Simulation summary

Crystal; Symmetry; System; Theory; Remark; Result
YMn2Ga2C; P4/mmm, no. 123; -; PBEsol+SOC; -; "mean density of states in a window of roughly ±0.2 eV centred on E_F 0.633 states/eV per atom; maximum local spin moment 1.184 μ_B; largest magnitude of the atomic orbital moment μ_L 0.013 μ_B"
PdPtSe2; Pmmm, no. 47; in the PdPtS2 lattice; MS-PBEl; -; mean density of states in a window of roughly ±0.2 eV centred on E_F 0.037 states/eV per atom
ZrRh2Cu; P4/mmm, no. 123; -; LDA; -; "mean density of states in a window of roughly ±0.2 eV centred on E_F 0.812 states/eV per atom; mean Fermi velocity ⟨v_F⟩ 3.146 10⁵ m/s"
Rh2CuTi3; Cmmm, no. 65; in the Rh2CuAl3 lattice; LDA; -; mean density of states in a window of roughly ±0.2 eV centred on E_F 0.824 states/eV per atom
BaMg2AuZn; I4mm, no. 107; -; MS-B86bl; -; mean density of states in a window of roughly ±0.2 eV centred on E_F 0.681 states/eV per atom
In3AsSb2; P3m1, no. 156; -; LDA; -; mean density of states in a window of roughly ±0.2 eV centred on E_F 0.044 states/eV per atom
Ga2SeTe2; R-3m; -; optPBE-vdW; -; "mean density of states in a window of roughly ±0.2 eV centred on E_F 0.442 states/eV per atom; Voigt–Reuss–Hill shear modulus 9.13 GPa; VRH-averaged elastic modulus E 25.12 GPa; C11 63.86 GPa; C12 34.11 GPa; C13 25.42 GPa"
Y3IrZn2; P4/mmm, no. 123; -; HSE06; -; "mean density of states in a window of roughly ±0.2 eV centred on E_F 0.544 states/eV per atom; C11 77.79 GPa; C12 97.42 GPa; C13 59.49 GPa; C33 97.01 GPa; C44 49.97 GPa"
HfPd5; Cmmm, no. 65; -; HSE06; -; mean density of states in a window of roughly ±0.2 eV centred on E_F 0.237 states/eV per atom
Ta4WRu3; P4/mmm, no. 123; -; LDA; -; mean density of states in a window of roughly ±0.2 eV centred on E_F 0.931 states/eV per atom
CdSn2As2; R-3m; -; r2SCAN; -; mean density of states in a window of roughly ±0.2 eV centred on E_F 0.268 states/eV per atom
MgLa3Y2; P4/mmm, no. 123; -; PBEsol; -; mean density of states in a window of roughly ±0.2 eV centred on E_F 1.424 states/eV per atom
Ge3S2Se3Te; P3m1; -; PBEsol; -; mean density of states in a window of roughly ±0.2 eV centred on E_F 0.327 states/eV per atom
ZrPd2Cu; I4/mmm, no. 139; -; HSE06; -; "mean density of states in a window of roughly ±0.2 eV centred on E_F 0.334 states/eV per atom; mean Fermi velocity ⟨v_F⟩ 6.162 10⁵ m/s"
Cu3Au-type Pt3Cd; -; -; PBEsol; -; mean density of states in a window of roughly ±0.2 eV centred on E_F 0.975 states/eV per atom
LaCu2Ag3; P6/mmm, no. 191; -; r2SCAN+rVV10; -; mean density of states in a window of roughly ±0.2 eV centred on E_F 0.653 states/eV per atom
In2GaP2Bi; Cm, no. 8; -; MS2; -; mean density of states in a window of roughly ±0.2 eV centred on E_F 0.039 states/eV per atom
Ti4TaIr3; I4/mmm, no. 139; -; BLYP; -; mean density of states in a window of roughly ±0.2 eV centred on E_F 0.448 states/eV per atom
LaYPdZn; Amm2, no. 38; -; HSE06; -; "mean density of states in a window of roughly ±0.2 eV centred on E_F 0.793 states/eV per atom; mean Fermi velocity ⟨v_F⟩ 3.291 10⁵ m/s"
CeCuGe; P63/mmc; +1.6% biaxial strain in the (0001) plane; PBEsol; doubtful; mean density of states in a window of roughly ±0.2 eV centred on E_F 2.494 states/eV per atom
LaScPtSi2; I-4m2; -; HSE06; -; mean density of states in a window of roughly ±0.2 eV centred on E_F 0.232 states/eV per atom
CrRh4; I4/m; +1% uniaxial strain along [100], other dimensions held; AM05+SOC; -; "mean density of states in a window of roughly ±0.2 eV centred on E_F 1.139 states/eV per atom; maximum local spin moment 1.981 μ_B; largest magnitude of the atomic orbital moment μ_L 0.017 μ_B"
MnRh2Al3; P4/mmm, no. 123; under biaxial strain of +1.5% in the (001) plane, other dimensions fixed; optB88-vdW; -; "mean density of states in a window of roughly ±0.2 eV centred on E_F 0.355 states/eV per atom; spin polarisation in the vicinity of the Fermi level 2.62 %; maximum local spin moment 2.412 μ_B"
BaLa2Co; R3m, no. 160; -; BEEF-vdW; -; "mean density of states in a window of roughly ±0.2 eV centred on E_F 1.049 states/eV per atom; mean Fermi velocity ⟨v_F⟩ 2.665 10⁵ m/s"